DFT results

We ran harmonic transition-state theory on r2SCAN+rVV10//rev-vdW-DF2 on N–Si bond scission of SiN* to N* + Si* over the Si termination of tetragonal MoSi₂(112) (remark: the same calculation in rev-vdW-DF2 missed its lab check on barriers; the surface itself rearranges; the saddle has no imaginary mode on a rigid slab) and found that its decadic logarithm of the forward rate coefficient in s⁻¹ at 200 °C is 6.8, its decadic logarithm of the forward rate coefficient in s⁻¹ at 300 °C is 7.9, its decadic logarithm of the forward rate coefficient in s⁻¹ at 400 °C is 8.7 and its log10 of the reverse reaction rate per site in s⁻¹ at unit coverages and 300 °C is 7.5.
We ran harmonic transition-state theory on rev-vdW-DF2 on CH₃NCH₂* → CH₃NCH* + H* on Co(0001) (remark: this method missed its lab check on barriers) and found that its decadic logarithm of the forward rate coefficient in s⁻¹ at 200 °C is 12.3, its decadic logarithm of the forward rate coefficient in s⁻¹ at 300 °C is 12.5, its decadic logarithm of the forward rate coefficient in s⁻¹ at 400 °C is 12.6, its log10 of the reverse reaction rate per site in s⁻¹ at unit coverages and 300 °C is 8.0 and its common logarithm of the reaction probability per molecule striking the surface from the gas at 300 °C is 0.0.
We ran harmonic transition-state theory on rev-vdW-DF2 on the fragmentation of adsorbed SiH₂OCH(CH₃)₂ into CH₃CH(CH₃)O and SiH₂ adspecies on Si-terminated TiSi₂(111), Strukturbericht C54 (remark: this method missed its lab check on barriers) and found that its decadic logarithm of the forward rate coefficient in s⁻¹ at 200 °C is 9.6, its decadic logarithm of the forward rate coefficient in s⁻¹ at 300 °C is 10.2, its decadic logarithm of the forward rate coefficient in s⁻¹ at 400 °C is 10.7 and its log10 of the reverse reaction rate per site in s⁻¹ at unit coverages and 300 °C is 11.2.
When the step HF* + O* → OH* + F* on the (211) facet of Ir is calculated with harmonic transition-state theory on RPBE//rev-vdW-DF2, the log₁₀(k1/s⁻¹), forward step, per site with θ = 1 for each adsorbed reactant, T = 200 °C is 9.5, the log₁₀(k1/s⁻¹), forward step, per site with θ = 1 for each adsorbed reactant, T = 300 °C is 9.7, the log₁₀(k1/s⁻¹), forward step, per site with θ = 1 for each adsorbed reactant, T = 400 °C is 9.9 and the log10 of the reverse reaction rate per site in s⁻¹ at unit coverages and 300 °C is 7.3.
When the reaction Rh(Me-amd)* + O* → Rh* + CH3NC(CH3)(O)NCH3* on Rh(111) (Me-amd: N,N'-dimethylacetamidinate) is calculated with harmonic transition-state theory on optB88-vdW//rev-vdW-DF2 (remark: the same calculation in rev-vdW-DF2 missed its lab check on barriers; the saddle is only one stage's, and another may be higher; the barrier may be too low, as DFT didn't follow the whole path; DFT didn't follow the whole path), the log₁₀(k1/s⁻¹), forward step, per site with θ = 1 for each adsorbed reactant, T = 200 °C is 0.3, the log₁₀(k1/s⁻¹), forward step, per site with θ = 1 for each adsorbed reactant, T = 300 °C is 2.4 and the log₁₀(k1/s⁻¹), forward step, per site with θ = 1 for each adsorbed reactant, T = 400 °C is 3.8.
When the reaction Mo((CH3)3CN)2* → Mo(CH3C(CH2)(CH3)N)((CH3)3CN)* + H* on Mo(110) is calculated with harmonic transition-state theory on r2SCAN+rVV10//rev-vdW-DF2 (remark: the same calculation in rev-vdW-DF2 missed its lab check on barriers; a ligand is bound by another atom than usual), the decadic logarithm of the forward rate coefficient in s⁻¹ at 200 °C is 7.1, the decadic logarithm of the forward rate coefficient in s⁻¹ at 300 °C is 8.0, the decadic logarithm of the forward rate coefficient in s⁻¹ at 400 °C is 8.7 and the log10 of the reverse reaction rate per site in s⁻¹ at unit coverages and 300 °C is 0.9.
When the decomposition of adsorbed Al(N(CH₃)₂)Cl₂ to adsorbed AlCl₂ and N(CH₃)₂ on aluminum-terminated Al₃Ta(110) is calculated with harmonic transition-state theory on rev-vdW-DF2 (remark: this method missed its lab check on barriers), the decadic logarithm of the forward rate coefficient in s⁻¹ at 200 °C is 1.6, the decadic logarithm of the forward rate coefficient in s⁻¹ at 300 °C is 3.7, the decadic logarithm of the forward rate coefficient in s⁻¹ at 400 °C is 5.2, the log10 of the reverse reaction rate per site in s⁻¹ at unit coverages and 300 °C is 8.5 and the common logarithm of the reaction probability per molecule striking the surface from the gas at 300 °C is 0.0.
When the reaction Ni(C₂H₅)Cl* + H* → NiCl* + C₂H₆* on the Al/Ni-terminated NiAl(110) surface is calculated with harmonic transition-state theory on RPBE//rev-vdW-DF2 (remark: the saddle is only one stage's, and another may be higher; DFT didn't follow the whole path), the log₁₀(k1/s⁻¹), forward step, per site with θ = 1 for each adsorbed reactant, T = 200 °C is 9.6, the log₁₀(k1/s⁻¹), forward step, per site with θ = 1 for each adsorbed reactant, T = 300 °C is 10.3, the log₁₀(k1/s⁻¹), forward step, per site with θ = 1 for each adsorbed reactant, T = 400 °C is 10.7 and the log10 of the reverse reaction rate per site in s⁻¹ at unit coverages and 300 °C is 4.7.
When the decomposition of adsorbed Al(N(CH₃)₂)Br₂ to adsorbed AlBr₂ and N(CH₃)₂ on aluminum-terminated Al₃Ti(110) is calculated with harmonic transition-state theory on r2SCAN+rVV10//rev-vdW-DF2 (remark: the same calculation in rev-vdW-DF2 missed its lab check on barriers), the decadic logarithm of the forward rate coefficient in s⁻¹ at 200 °C is 3.4, the decadic logarithm of the forward rate coefficient in s⁻¹ at 300 °C is 5.2, the decadic logarithm of the forward rate coefficient in s⁻¹ at 400 °C is 6.4, the log10 of the reverse reaction rate per site in s⁻¹ at unit coverages and 300 °C is 7.1 and the common logarithm of the reaction probability per molecule striking the surface from the gas at 300 °C is 0.0.
When the reaction Ru(dmpd)* + O* → Ru* + CH3C(CH2)CHC(CH2)(CH3)O* on Ru(10-15) (dmpd: 2,4-dimethylpentadienyl) is calculated with harmonic transition-state theory on r2SCAN+rVV10//rev-vdW-DF2 (remark: the same calculation in rev-vdW-DF2 missed its lab check on barriers; a much lower path may exist; an earlier saddle may be higher), the log₁₀(k1/s⁻¹), forward step, per site with θ = 1 for each adsorbed reactant, T = 200 °C is -12.5, the log₁₀(k1/s⁻¹), forward step, per site with θ = 1 for each adsorbed reactant, T = 300 °C is -8.1, the log₁₀(k1/s⁻¹), forward step, per site with θ = 1 for each adsorbed reactant, T = 400 °C is -5.0 and the log10 of the reverse reaction rate per site in s⁻¹ at unit coverages and 300 °C is 7.0.
We ran harmonic transition-state theory on r2SCAN+rVV10//rev-vdW-DF2 on the reaction W((CH3)3CN)2(N(CH3)2)* → W((CH3)3CN)(N(CH3)2)* + (CH3)3CN* on Si-terminated tetragonal WSi2(112) (remark: the same calculation in rev-vdW-DF2 missed its lab check on barriers) and found that its decadic logarithm of the forward rate coefficient in s⁻¹ at 200 °C is 0.3, its decadic logarithm of the forward rate coefficient in s⁻¹ at 300 °C is 2.6, its decadic logarithm of the forward rate coefficient in s⁻¹ at 400 °C is 4.3 and its log10 of the reverse reaction rate per site in s⁻¹ at unit coverages and 300 °C is -3.7.
We ran harmonic transition-state theory on rev-vdW-DF2 on SiIOC(CH₃)(CHC(CH₃)(O))(a) fragmentation to SiOC(CH₃)(CHC(CH₃)(O))(a) + I(a) on (110)-oriented CsCl-type RuSi with Ru and Si in the terminating layer (remark: this method missed its lab check on barriers) and found that its decadic logarithm of the forward rate coefficient in s⁻¹ at 200 °C is 9.1, its decadic logarithm of the forward rate coefficient in s⁻¹ at 300 °C is 9.5, its decadic logarithm of the forward rate coefficient in s⁻¹ at 400 °C is 9.8 and its log10 of the reverse reaction rate per site in s⁻¹ at unit coverages and 300 °C is 8.5.
We ran harmonic transition-state theory on r2SCAN+rVV10//rev-vdW-DF2 on the reaction Ti(HI)N* → TiN* + HI* on N/Ti-terminated TiN(100) (remark: the same calculation in rev-vdW-DF2 missed its lab check on barriers) and found that its decadic logarithm of the forward rate coefficient in s⁻¹ at 200 °C is 8.4, its decadic logarithm of the forward rate coefficient in s⁻¹ at 300 °C is 9.2, its decadic logarithm of the forward rate coefficient in s⁻¹ at 400 °C is 9.7 and its log10 of the reverse reaction rate per site in s⁻¹ at unit coverages and 300 °C is 12.9.
When the reaction Ta(CH3OH)(CH3O)(NH)* → Ta(CH3O)(NH)* + CH3OH* on N-terminated ε-TaN(10-11) is calculated with harmonic transition-state theory on RPBE//rev-vdW-DF2, the decadic logarithm of the forward rate coefficient in s⁻¹ at 200 °C is 10.5, the decadic logarithm of the forward rate coefficient in s⁻¹ at 300 °C is 11.1, the decadic logarithm of the forward rate coefficient in s⁻¹ at 400 °C is 11.6 and the log10 of the reverse reaction rate per site in s⁻¹ at unit coverages and 300 °C is 2.3.
We ran harmonic transition-state theory on RPBE//rev-vdW-DF2 on the reaction Al(Me-amd)Cl2* → Al(Me-amd)Cl* + Cl* on Al/Rh-terminated RhAl(110) (Me-amd: N,N'-dimethylacetamidinate) and found that its decadic logarithm of the forward rate coefficient in s⁻¹ at 200 °C is 12.6, its decadic logarithm of the forward rate coefficient in s⁻¹ at 300 °C is 12.7, its decadic logarithm of the forward rate coefficient in s⁻¹ at 400 °C is 12.8, its log10 of the reverse reaction rate per site in s⁻¹ at unit coverages and 300 °C is 7.7 and its common logarithm of the reaction probability per molecule striking the surface from the gas at 300 °C is -9.2.
When CCCH₂CH(O)CC(ads) → CCCH₂CHO(ads) + C2(ads) on W(110) is calculated with harmonic transition-state theory on optB88-vdW//rev-vdW-DF2 (remark: the same calculation in rev-vdW-DF2 missed its lab check on barriers; the barrier may be too low, as DFT didn't follow the whole path), the decadic logarithm of the forward rate coefficient in s⁻¹ at 200 °C is 7.2, the decadic logarithm of the forward rate coefficient in s⁻¹ at 300 °C is 8.4, the decadic logarithm of the forward rate coefficient in s⁻¹ at 400 °C is 9.2 and the log10 of the reverse reaction rate per site in s⁻¹ at unit coverages and 300 °C is 5.1.
When the reaction Mo(NH3)Br2* → Mo(NH3)Br* + Br* on Mo/N-terminated β-Mo2N(001) is calculated with harmonic transition-state theory on optB88-vdW//rev-vdW-DF2 (remark: the same calculation in rev-vdW-DF2 missed its lab check on barriers), the decadic logarithm of the forward rate coefficient in s⁻¹ at 200 °C is 6.7, the decadic logarithm of the forward rate coefficient in s⁻¹ at 300 °C is 7.8, the decadic logarithm of the forward rate coefficient in s⁻¹ at 400 °C is 8.6 and the log10 of the reverse reaction rate per site in s⁻¹ at unit coverages and 300 °C is 8.0.
We ran harmonic transition-state theory on optB88-vdW//rev-vdW-DF2 on the surface reaction Al(N(CH₃)₂)3F(ads) → Al(N(CH₃)₂)3(ads) + F(ads) on aluminum-terminated γ-TiAl(110) (remark: the same calculation in rev-vdW-DF2 missed its lab check on barriers) and found that its decadic logarithm of the forward rate coefficient in s⁻¹ at 200 °C is 6.7, its decadic logarithm of the forward rate coefficient in s⁻¹ at 300 °C is 8.0, its decadic logarithm of the forward rate coefficient in s⁻¹ at 400 °C is 8.9 and its log10 of the reverse reaction rate per site in s⁻¹ at unit coverages and 300 °C is 9.0.
When decomposition of surface-bound SiF to F* and Si* on Si-terminated Mo₅Si₃ (110) is calculated with harmonic transition-state theory on r2SCAN+rVV10//rev-vdW-DF2 (remark: the same calculation in rev-vdW-DF2 missed its lab check on barriers; the saddle has no imaginary mode on a rigid slab), the decadic logarithm of the forward rate coefficient in s⁻¹ at 200 °C is -1.2, the decadic logarithm of the forward rate coefficient in s⁻¹ at 300 °C is 1.2, the decadic logarithm of the forward rate coefficient in s⁻¹ at 400 °C is 2.9 and the log10 of the reverse reaction rate per site in s⁻¹ at unit coverages and 300 °C is 5.7.
When the bond scission of adsorbed CH₃OH that gives CH₃* and OH* on the Si-terminated (101̄2) surface of TaSi₂ is calculated with harmonic transition-state theory on RPBE//rev-vdW-DF2 (remark: a structure isn't fully relaxed; a lower path, on which other bonds change too, may exist), the decadic logarithm of the forward rate coefficient in s⁻¹ at 200 °C is 3.0, the decadic logarithm of the forward rate coefficient in s⁻¹ at 300 °C is 5.0, the decadic logarithm of the forward rate coefficient in s⁻¹ at 400 °C is 6.3, the log10 of the reverse reaction rate per site in s⁻¹ at unit coverages and 300 °C is -7.8 and the common logarithm of the reaction probability per molecule striking the surface from the gas at 300 °C is -11.6.
We ran harmonic transition-state theory on RPBE//rev-vdW-DF2 on the reaction SiClF* → SiF* + Cl* on Si-terminated IrSi(011) (axes b < a < c) and found that its decadic logarithm of the forward rate coefficient in s⁻¹ at 200 °C is 8.7, its decadic logarithm of the forward rate coefficient in s⁻¹ at 300 °C is 9.4, its decadic logarithm of the forward rate coefficient in s⁻¹ at 400 °C is 9.9 and its log10 of the reverse reaction rate per site in s⁻¹ at unit coverages and 300 °C is 8.2.
We ran harmonic transition-state theory on r2SCAN+rVV10//rev-vdW-DF2 on the reaction SiCl2OCH(CH2N(CH3)2)(CH3)* → dmap* + SiCl2* on Ni/Si-terminated NiSi(010) (axes b < a < c) (dmap: 1-dimethylamino-2-propoxide) (remark: the same calculation in rev-vdW-DF2 missed its lab check on barriers; the surface itself rearranges) and found that its decadic logarithm of the forward rate coefficient in s⁻¹ at 200 °C is 5.9, its decadic logarithm of the forward rate coefficient in s⁻¹ at 300 °C is 7.2 and its decadic logarithm of the forward rate coefficient in s⁻¹ at 400 °C is 8.1.
When the reaction IrCl(CO)3* + AlCl2* → Ir(CO)3* + AlCl3* on Al/Ir-terminated IrAl(110) is calculated with harmonic transition-state theory on rev-vdW-DF2 (remark: this method missed its lab check on barriers; only an estimate, as no saddle converged), the log₁₀(k1/s⁻¹), forward step, per site with θ = 1 for each adsorbed reactant, T = 200 °C is 12.8, the log₁₀(k1/s⁻¹), forward step, per site with θ = 1 for each adsorbed reactant, T = 300 °C is 12.9, the log₁₀(k1/s⁻¹), forward step, per site with θ = 1 for each adsorbed reactant, T = 400 °C is 13.0 and the log10 of the reverse reaction rate per site in s⁻¹ at unit coverages and 300 °C is 7.5.
When cleavage of adsorbed cyclo[CH(SiI₂)CHCHCHCH] into adsorbed cyclopentadienyl and adsorbed SiI₂ on the Si-terminated NiSi₂(111) surface is calculated with harmonic transition-state theory on optB88-vdW//rev-vdW-DF2 (remark: the same calculation in rev-vdW-DF2 missed its lab check on barriers; a reactant or product has no intact minimum), the decadic logarithm of the forward rate coefficient in s⁻¹ at 200 °C is -0.8, the decadic logarithm of the forward rate coefficient in s⁻¹ at 300 °C is 1.7 and the decadic logarithm of the forward rate coefficient in s⁻¹ at 400 °C is 3.4.